First-principles data

Formula, Symmetry, Case, Theory, Remark, Result
4H-SiC, -, "pair made of a missing Si atom and Si-site Ti, hk configuration on the Si sublattice, M = 2 μB (q = 0) and 3 μB (q = -1), metastable geometry in the 0 charge state", r²SCAN, "the same atoms are lower as another defect; may be a broken-symmetry spin state; the spin is unsure; the pair isn't bound at some charges; such barriers missed their lab check, and real ones can be far lower", "classical h⁺ capture barrier (CCD curve crossing, q_initial = -1) 0.21 eV; Marcus hole-capture barrier, q = -1 0.20 eV"
c-Si, -, "pair made of a Ni interstitial defect and N on a lattice site, M_tot = 1 μ_B at q = 0, M_tot = 0 μ_B at q = -1", DD-r²SCAN, "from an extrapolated curve; such barriers missed their lab check, and real ones can be far lower", "classical e⁻ capture barrier (CCD curve crossing, q_initial = 0) 0.63 eV; classical h⁺ capture barrier (CCD curve crossing, q_initial = -1) 0.33 eV"
rutile GeO2, P42/mnm, "Ni on Ge's site, net spin 1 μB at charge -1 and 2 μB at charge -2", HSE, "from an extrapolated curve; such barriers missed their lab check, and real ones can be far lower", "classical h⁺ capture barrier (CCD curve crossing, q_initial = -2) 0.38 eV"
CuAu-I ordered InGaAs2, "P-4m2, No. 115", "Ga-site Ta, M_tot = 0 μ_B at q = +2, M_tot = 1 μ_B at q = +1", HSE, "such barriers missed their lab check, and real ones can be far lower", "classical e⁻ capture barrier (CCD curve crossing, q_initial = +2) 0.28 eV; Marcus electron-capture barrier, q = +2 0.28 eV; classical h⁺ capture barrier (CCD curve crossing, q_initial = +1) 0.00 eV; Marcus hole-capture barrier, q = +1 0.00 eV"